Computed values

1. As2Se3 in C2/m, Sb_Se defect, Wyckoff position 4i, 3-fold coordinated by As, average bond length 2.58 Å: DD-RSH-CAM (remark: this charge state isn't settled) distance from the Sb atom to its nearest neighbour, As (charge -1) 2.71 Å, displacement of the Sb atom from the lattice site (charge -1) 0.35 Å
2. α-As2Te3 in C2/m, Sb on Te's site, on the 4i site with 3 As neighbours at a mean 2.82 Å: HSE06 distance from the Sb atom to its nearest neighbour, As (charge +1) 2.68 Å, displacement of the Sb atom from the lattice site (charge +1) 0.51 Å, distance from the Sb atom to its nearest neighbour, As (charge -1) 2.66 Å, displacement of the Sb atom from the lattice site (charge -1) 0.08 Å